Crystal & Space group & System & Method & Remark & Result & measured \\
\hline
Ga4Mn & Im-3m, no. 229 & (111)-plane biaxial strain: -1% & MACE-MPA-0 (machine-learned potential) & - & average volume per atom 18 Å³ per atom & - \\
NiO2F & C222_1, no. 20 & - & PBEsol & - & min. optical phonon freq. at Γ (imag. as negative) 123.0 cm-1 & - \\
SnAu2Ba2SbGe4 & Amm2, no. 38 & - & PET-OMat-S (machine-learned potential) & without LO-TO splitting & highest optical phonon frequency at Γ 171 cm-1 & - \\
Pt3Ba & R-3m, no. 166 & uniaxial strain ε = -3% along [11-20] & r2SCAN & - & electronic density of states near the Fermi level (within about 0.2 eV) 0.529 states/eV per atom; mean Fermi speed 5.880 10⁵ m/s; strain energy 15.70 meV per atom; uniaxial stress σ (positive in tension) -6.939 GPa & - \\
zeta′-SnAu5 & - & uniaxial strain ε = -0.75% along [0001] & HSE06 & - & electronic density of states near the Fermi level (within about 0.2 eV) 0.224 states/eV per atom; strain energy 0.372 meV per atom; uniaxial stress σ (positive in tension) -0.685 GPa & - \\
K3AuO2 & Ibam & on the lattice of K3AgO2 & r2SCAN & without LO-TO splitting & highest optical phonon frequency at Γ 487 cm-1 & - \\
Cd2RuZr3 & P4/mmm, no. 123 & - & PET-OMat-S (machine-learned potential) & - & formation energy per atom -0.3 eV/atom & - \\
AlAg2 & C2/m, no. 12 & - & PBEsol & without LO-TO splitting & highest optical phonon frequency at Γ 252 cm-1 & - \\
Fr2AsOCl4F & I4mm, no. 107 & - & r²SCAN+D3(BJ) & - & calculated energy gap 2.3 eV & - \\
AlGe2Sb & I-42d, no. 122 & using the GaGe2Sb cell parameters & SevenNet-l3i5 (machine-learned potential) & - & min. optical phonon freq. at Γ (imag. as negative) 55.47 cm-1 & - \\
Al3PtRu2 & Cmmm, no. 65 & pressure: 3 GPa & HSE03 & without LO-TO splitting & highest optical phonon frequency at Γ 362 cm-1 & - \\
PtZrHfSe6 & P3m1, no. 156 & (0001)-plane biaxial strain: +0.5% & LDA & - & electronic density of states near the Fermi level (within about 0.2 eV) 0.167 states/eV per atom; strain energy 0.509 meV per atom; average in-plane stress (tensile positive) 0.777 GPa & - \\
ordered In0.375Ga0.625As & R3m, no. 160 & - & MS1 & doubtful: the gap is so narrow that the bands may be crossed or inverted & calculated energy gap 0.0 eV & - \\
Pb2Sr6SO & Fm-3m, no. 225 & - & MACE-MPA-0+D3(BJ) (machine-learned potential) & - & Debye temperature ΘD from the average sound velocity 220.1 K & - \\
ordered Mg0.75Cd1.25C & P-43m, no. 215 & - & HSE06 & - & formation energy per atom 0.8 eV/atom & - \\
SrMgScPt2 & I-4m2 & - & LDA & - & electronic density of states near the Fermi level (within about 0.2 eV) 0.450 states/eV per atom & - \\
Ge3C & P3m1, no. 156 & (10-10)-plane biaxial strain: -0.8% & PBEsol & - & EPC constant λ 0.535; electron mean free path (EMFP) at 300 K 5.657 nm & - \\
L12 Ni3Ti & - & - & r2SCAN & doubtful: the average over energy may be far from the value at the Fermi level itself, and can even change the other way & electronic density of states near the Fermi level (within about 0.2 eV) 0.398 states/eV per atom; mean Fermi speed 2.137 10⁵ m/s & - \\
cubic barium zirconate & Pm-3m, no. 221 & +1.5% [110]/[001] shear strain & SG4 & - & min. optical phonon freq. at Γ (imag. as negative) 82.96 cm-1; average electronic part of the relative permittivity 4.939; direction-averaged n(0) 2.223 & unstrained BaZrO3 (Pm-3m): electronic permittivity 4 \\
chalcopyrite CuBSe2 & I-42d & - & PBEsol & - & average volume per atom 17 Å³ per atom & - \\
ordered In0.5Al0.5S & C2/c, no. 15 & - & PBEsol & - & average volume per atom 23 Å³ per atom & - \\
MnFe3Co2Ni2 & C222 & - & PBEsol & doubtful & average volume per atom 11 Å³ per atom & - \\
ordered Ba0.75Ca0.25Se & P4/mmm, no. 123 & - & PET-OMat-S (machine-learned potential) & - & formation energy per atom -2.0 eV/atom & - \\
Ag3VTe4 & P-43m & - & r2SCAN & - & min. optical phonon freq. at Γ (imag. as negative) 33.95 cm-1 & - \\
Al2B3N5 & R3m & -2.25% biaxial strain in the (0001) plane & r2SCAN & - & lattice parameter along the a axis 2.725 Å; c-axis lattice parameter 34.40 Å; density 3.522 g/cm^3; nearest-neighbor distance averaged over all atoms 1.612 Å; shortest B–neighbor distance in the first coordination shell 1.520 Å; distance from boron to the furthest atom in its first coordination sphere 1.662 Å & - \\
LiCsTeO4 & F-43m, no. 216 & - & SevenNet-l3i5 (machine-learned potential) & - & bulk modulus B0 26 GPa & - \\
aluminum monosulfide & P6_3/mmc, no. 194 & pressure: 3 GPa & HSE06+D3 & without LO-TO splitting & highest optical phonon frequency at Γ 528 cm-1 & - \\
Au2Pd2Mo & P-3m1, no. 164 & - & PBEsol & - & min. optical phonon freq. at Γ (imag. as negative) 32.93 cm-1 & - \\
SrYSi & P4/nmm & - & AM05 & - & electronic density of states near the Fermi level (within about 0.2 eV) 1.091 states/eV per atom & - \\
PbSiC & P-3m1, no. 164 & - & r2SCAN & without LO-TO splitting & highest optical phonon frequency at Γ 1421 cm-1 & - \\
Ir2TaMg & P4/mmm, no. 123 & - & r2SCAN & - & ab-plane ρ × λ 10.28 10⁻¹⁶ Ω m²; bulk resistivity × MFP, c direction 6.991 10⁻¹⁶ Ω m² & - \\
Ca2CoPt3 & R-3m & - & r2SCAN & not the ground state & density 11.14 g/cm^3; nearest-neighbor distance averaged over all atoms 2.743 Å; lattice parameter along the a axis 5.489 Å; c-axis lattice parameter 12.41 Å; ⟨d⟩ from the Co site to its 6 NNs 2.605 Å & - \\